{"compound": "FeRuSnZr(110) surface", "space_group": "F4̄3m, no. 216", "system": "4.4 Å thick film", "method": "PBEsol", "work function Φ [eV]": 3.9}
{"compound": "CoPdTiZr(110) surface", "space_group": "P4mm, no. 99", "system": "8.3 Å thick film", "method": "WC", "electronic DOS in a window of about ±0.2 eV centered on the Fermi energy [states/eV per atom]": 0.917}
{"compound": "Cu₆MnPt₂(100) surface", "space_group": "C2/m, no. 12", "system": "21.0 Å thick film", "method": "BEEF-vdW", "remark": "not the ground state", "electronic DOS in a window of about ±0.2 eV centered on the Fermi energy [states/eV per atom]": 0.391, "spin polarization P close to the Fermi level [%]": -8.21, "max. atomic spin moment ms [Bohr magnetons]": 3.568}
{"compound": "Co₄FeZr", "space_group": "F4̄3m, no. 216", "method": "r2SCAN", "electronic DOS in a window of about ±0.4 eV centered on the Fermi energy [states/eV per atom]": 0.920, "spin polarization P close to the Fermi level [%]": -56.78, "max. atomic spin moment ms [Bohr magnetons]": 3.107}
{"compound": "GeHfTe", "system": "(100)-cut slab, slab thickness of about 10 Å", "method": "HSEsol+SOC", "electronic DOS in a window of about ±0.2 eV centered on the Fermi energy [states/eV per atom]": 0.237}
{"compound": "P₂Rh₃", "space_group": "C222, no. 21", "system": "Bi_P center, 1-in-12 replacement", "method": "PBEsol", "remark": "doubtful: it relaxed to a cell whose proportions differ from the given one's by over 8%", "electronic DOS in a window of about ±0.4 eV centered on the Fermi energy [states/eV per atom]": 0.423}
{"compound": "Al₅Cu₂NiRu₂", "space_group": "Cm, no. 8", "method": "PBEsol", "electronic DOS in a window of about ±0.4 eV centered on the Fermi energy [states/eV per atom]": 0.483}
{"compound": "Al₆CuPt₃", "space_group": "P3m1, no. 156", "method": "HSE03", "calculated band gap [eV]": 0.0}